Calculated properties

HISS+SOC gives the (010) surface of CsOsNO3 (Pnma) (7.3 Å film) a calculated Eg of 5.09 eV. r²SCAN predicts that the (100) surface of Zn2GaPN4 (I-4) (11.1 Å film) has a calculated smallest direct gap of 1.078 eV.